Calculated properties

orthorhombic Ga5Ru6Sb [Immm, No. 71] | DFT-r2SCAN | heat of formation -0.28 eV per atom
hexagonal Sn3ZnTi5 [P6_3/mcm, No. 193] | DFT-r2SCAN | heat of formation -0.42 eV per atom
tetragonal Rh2TaTi [P4/mmm, No. 123] | DFT-r2SCAN | heat of formation -0.67 eV per atom
orthorhombic Al9Zn2Y3 [Immm, No. 71] | DFT-r2SCAN | heat of formation -0.40 eV per atom